At the r²SCAN+rVV10 level, a gain peak (mostly the O-H stretch of OH bonded to two Al) in the infrared difference spectrum (after less before, reacting groups only, field normal to the surface, 20 cm-1 line width) of the step O-H* + HfI4 → O-HfI3* + HI on hydroxylated α-Al2O3(0001) slab bearing 15.3 bridging OH per square nanometer of surface (1.4 nm² surface cell) (remark: not checked against measurements; the product may have lower forms) shows an infrared intensity gained (per cell, as that of one line of the same height) of 130 km/mol.
At the r²SCAN+rVV10 level, a gain peak (mostly the Si-H stretch of SiH bonded to three Si) in the infrared difference spectrum (after less before, reacting groups only, field normal to the surface, 20 cm-1 line width) of the step Si-H* + SiCl4 → Si-SiCl3* + HCl on Si(100)-(2×1), with one H on each dimer atom (1.2 nm² cell) (remark: not checked against measurements; this method's intensities are noisy on Si and Ge, and weak ones by twofold or more; the product may have lower forms) shows an infrared intensity gained (per cell, as that of one line of the same height) of 20 km/mol.
At the r²SCAN+rVV10 level, a gain peak (mostly the C-H stretch of CH bonded to two C and Ru; the lower in wavenumber of 2 such) in the infrared difference spectrum (after less before, reacting groups only, field normal to the surface, 20 cm-1 line width) of the step O-H* + Ru(EtCp)(dmpd) → O-Ru(EtCp)* + Hdmpd (dmpd = 2,4-dimethylpentadienyl) on alpha-cristobalite SiO2 (101) surface carrying 4.9 × 10¹⁴ single silanols/cm² (1.6 nm² surface cell) (remark: not checked against measurements; the product may have lower forms) shows an infrared intensity gained (per cell, as that of one line of the same height) of 1.3 km/mol.
At the r²SCAN+rVV10 level, a gain peak (mostly the twist of NH2 bonded to two Si; the lower in wavenumber of 2 such) in the infrared difference spectrum (after less before, reacting groups only, field normal to the surface, 20 cm-1 line width) of the step N-H* + MoF6 → N-MoF5* + HF on β-Si3N4(0001) (NH2: 6.0 nm⁻², NH: 6.0 nm⁻²) (1.5 nm² surface cell) (remark: not checked against measurements; the product may have lower forms) shows an infrared intensity gained (per cell, as that of one line of the same height) of 190 km/mol.
At the r²SCAN+rVV10 level, a gain peak (mostly the antisymmetric deformation of CH3 bonded to C) in the infrared difference spectrum (after less before, reacting groups only, field normal to the surface, 20 cm-1 line width) of the step O-H* + Hf(NEtMe)4 → O-Hf(NEtMe)3* + HNEtMe on OH/H-terminated Ge(100)-(2×1) (one of each per dimer, all OH on the same side of the dimer row) (1.3 nm² surface cell) (remark: not checked against measurements; this method's intensities are noisy on Si and Ge, and weak ones by twofold or more; the product may have lower forms) shows an infrared intensity gained (per cell, as that of one line of the same height) of 15 km/mol.
At the r²SCAN+rVV10 level, a gain peak (mostly the O-H stretch of OH bonded to three In) in the infrared difference spectrum (after less before, reacting groups only, field normal to the surface, 20 cm-1 line width) of the step O-H* + MoO2Cl2 → O-MoO2Cl* + HCl on hydroxylated bixbyite In2O3(111) surface with 3.4 bridging OH/nm² (1.8 nm² surface cell) (remark: not checked against measurements; the product may have lower forms) shows an infrared intensity gained (per cell, as that of one line of the same height) of 1.9 km/mol.
At the r²SCAN+rVV10 level, a gain peak (mostly the symmetric C-H stretch of CH3 bonded to Si) in the infrared difference spectrum (after less before, reacting groups only, field normal to the surface, 20 cm-1 line width) of the step O-H* + SiMe3(NMe2) → O-SiMe3* + HNMe2 on hydroxylated monoclinic ZrO2(-111), with 4.5 bridging OH per nm² (1.3 nm² cell) (remark: not checked against measurements; the product may have lower forms) shows an infrared intensity gained (per cell, as that of one line of the same height) of 1.3 km/mol.
At the r²SCAN+rVV10 level, a gain peak (mostly the antisymmetric deformation of CH3 bonded to C) in the infrared difference spectrum (after less before, reacting groups only, field normal to the surface, 20 cm-1 line width) of the step OH* + EtSH → SEt* + H2O on hydroxylated m-HfO2(-111) surface (OH coverage: 2.3 nm⁻² terminal, 2.3 nm⁻² bridging) (1.3 nm² surface cell) (remark: not checked against measurements; the product may have lower forms) shows an infrared intensity gained (per cell, as that of one line of the same height) of 5.7 km/mol.
At the r²SCAN+rVV10 level, a gain peak (mostly the antisymmetric deformation of CH3 bonded to Si) in the infrared difference spectrum (after less before, reacting groups only, field normal to the surface, 20 cm-1 line width) of the step O-H* + SiMe3(NMe2) → O-SiMe3* + HNMe2 on hydroxylated wurtzite ZnO(0001) (5.6 bridging OH/nm²) (1.1 nm² surface cell) (remark: not checked against measurements; the slab has an unscreened polarization field; the product may have lower forms) shows an infrared intensity gained (per cell, as that of one line of the same height) of 4.5 km/mol.